Simulation summary

Crystal & Symmetry & Case & Theory & Remark & Result \\
\hline
tantalum nitride TaN & P$\bar{6}$m2 & vacancy-mediated migration of Ir, on Ta's site, paired with a vacancy of Ta, rich limits set by the pure elements or spontaneous vacancies, ignoring other compounds & DFT-r2SCAN & this method missed its lab check; may not be converged with the cell's size; diffusion in real samples may be far faster & activation energy of diffusion with equilibrium vacancies, Ta-rich 5.71 eV; activation energy of diffusion with equilibrium vacancies, N-rich 3.05 eV \\
molybdenum carbide Mo$_{2}$C & Pbcn & vacancy-mediated migration of Ga, on Mo's site, paired with a vacancy of Mo, axes a < c < b, rich limits set by the pure elements or spontaneous vacancies, ignoring other compounds & optB86b-vdW on r2SCAN geometries & the same calculation in r2SCAN missed its lab check; diffusion in real samples may be far faster & activation energy of diffusion with equilibrium vacancies, Mo-rich 5.24 eV; activation energy of diffusion with equilibrium vacancies, C-rich 4.96 eV \\
niobium carbide NbC & Fm$\bar{3}$m & vacancy-mediated migration of Cd, on Nb's site, paired with a vacancy of Nb, rich limits set by the pure elements or spontaneous vacancies, ignoring other compounds & DFT-r2SCAN & this method missed its lab check; an upper bound; diffusion in real samples may be far faster & activation energy of diffusion with equilibrium vacancies, Nb-rich 6.75 eV; activation energy of diffusion with equilibrium vacancies, C-rich 6.69 eV \\
niobium silicide NbSi$_{2}$ & P6$_{2}$22 & vacancy-mediated migration of Sn, on Si's site, paired with a vacancy of Si, rich limits set by the pure elements or spontaneous vacancies, ignoring other compounds & PBEsol on r2SCAN geometries & the same calculation in r2SCAN missed its lab check; diffusion in real samples may be far faster & activation energy of diffusion with equilibrium vacancies, Nb-rich 2.37 eV; activation energy of diffusion with equilibrium vacancies, Si-rich 3.36 eV \\
Nb4N3 & I4/mmm & Ag migration by the vacancy mechanism, on Nb's site, paired with a vacancy of Nb, rich limits set by the pure elements or spontaneous vacancies, ignoring other compounds & DFT-r2SCAN & this method missed its lab check; diffusion in real samples may be far faster & activation energy of diffusion with equilibrium vacancies, Nb-rich 4.96 eV; activation energy of diffusion with equilibrium vacancies, N-rich 3.33 eV \\
titanium boride TiB$_{2}$ & P6/mmm & vacancy-mediated migration of Ta, on Ti's site, paired with a vacancy of Ti, rich limits set by the pure elements or spontaneous vacancies, ignoring other compounds & PBEsol on r2SCAN geometries & the same calculation in r2SCAN missed its lab check; may not be converged with the cell's size; diffusion in real samples may be far faster & activation energy of diffusion with equilibrium vacancies, Ti-rich 13.09 eV; activation energy of diffusion with equilibrium vacancies, B-rich 9.70 eV \\
tungsten carbide WC & P$\bar{6}$m2 & vacancy-mediated migration of Au, on W's site, paired with a vacancy of W, rich limits set by the pure elements or spontaneous vacancies, ignoring other compounds & RPBE on r2SCAN geometries & the same calculation in r2SCAN missed its lab check; diffusion in real samples may be far faster & activation energy of diffusion with equilibrium vacancies, W-rich 9.02 eV; activation energy of diffusion with equilibrium vacancies, C-rich 8.61 eV \\
MoP & P-6m2 & Si migration by the vacancy mechanism, on Mo's site, paired with a vacancy of Mo, rich limits set by the pure elements or spontaneous vacancies, ignoring other compounds & PBEsol on r2SCAN geometries & the same calculation in r2SCAN missed its lab check; a structure wasn't relaxed in its final electronic state; diffusion in real samples may be far faster & activation energy of diffusion with equilibrium vacancies, Mo-rich 5.62 eV; activation energy of diffusion with equilibrium vacancies, P-rich 4.09 eV \\
titanium aluminum nitride Ti$_{2}$AlN & P6$_{3}$/mmc & vacancy-mediated migration of Cd, on Al's site, paired with a vacancy of Al & DFT-r2SCAN & this method missed its lab check; diffusion in real samples may be far faster & E$_{a}$ for diffusion, equilibrium c$_{v}$, vs. bulk Al 3.97 eV \\
HfB2 & P6/mmm & Zn migration by the vacancy mechanism, on Hf's site, paired with a vacancy of Hf, rich limits set by the pure elements or spontaneous vacancies, ignoring other compounds & RPBE on r2SCAN geometries & the same calculation in r2SCAN missed its lab check; may not be converged with the cell's size; an upper bound; diffusion in real samples may be far faster & activation energy of diffusion with equilibrium vacancies, Hf-rich 9.22 eV; activation energy of diffusion with equilibrium vacancies, B-rich 6.29 eV \\
iridium silicide IrSi & Pnma & vacancy-mediated migration of Ag, on Si's site, paired with a vacancy of Si, axes b < a < c, rich limits set by the pure elements or spontaneous vacancies, ignoring other compounds & DFT-r2SCAN & this method missed its lab check; diffusion in real samples may be far faster & activation energy of diffusion with equilibrium vacancies, Ir-rich 2.62 eV; activation energy of diffusion with equilibrium vacancies, Si-rich 4.08 eV \\
Al3Sc & Pm-3m & Bi migration by the vacancy mechanism, on Al's site, paired with a vacancy of Al, rich limits set by the pure elements or spontaneous vacancies, ignoring other compounds & RPBE on r2SCAN geometries & the same calculation in r2SCAN missed its lab check; diffusion in real samples may be far faster & activation energy of diffusion with equilibrium vacancies, Al-rich 1.89 eV; activation energy of diffusion with equilibrium vacancies, Sc-rich 1.31 eV \\
niobium nitride NbN & P$\bar{6}$m2 & vacancy-mediated migration of Ir, on N's site, paired with a vacancy of N, rich limits set by the pure elements or spontaneous vacancies, ignoring other compounds & PBEsol on r2SCAN geometries & the same calculation in r2SCAN missed its lab check; diffusion in real samples may be far faster & activation energy of diffusion with equilibrium vacancies, Nb-rich 4.09 eV; activation energy of diffusion with equilibrium vacancies, N-rich 6.75 eV \\
intermetallic AuAl$_{2}$ & Fm$\bar{3}$m & vacancy-mediated migration of Zn, on Al's site, paired with a vacancy of Al, rich limits set by the pure elements or spontaneous vacancies, ignoring other compounds & PBEsol on r2SCAN geometries & the same calculation in r2SCAN missed its lab check; diffusion in real samples may be far faster & activation energy of diffusion with equilibrium vacancies, Au-rich 2.19 eV; activation energy of diffusion with equilibrium vacancies, Al-rich 2.87 eV \\
titanium aluminum carbide Ti$_{2}$AlC & P6$_{3}$/mmc & vacancy-mediated migration of Zr, on Al's site, paired with a vacancy of Al & optB86b-vdW on r2SCAN geometries & the same calculation in r2SCAN missed its lab check; an upper bound; diffusion in real samples may be far faster & E$_{a}$ for diffusion, equilibrium c$_{v}$, vs. bulk Al 3.82 eV \\
palladium silicide Pd$_{2}$Si & P$\bar{6}$2m & vacancy-mediated migration of Ca, on Pd's site, paired with a vacancy of Pd, rich limits set by the pure elements or spontaneous vacancies, ignoring other compounds & PBEsol on r2SCAN geometries & the same calculation in r2SCAN missed its lab check; diffusion in real samples may be far faster & activation energy of diffusion with equilibrium vacancies, Pd-rich 2.83 eV; activation energy of diffusion with equilibrium vacancies, Si-rich 1.68 eV \\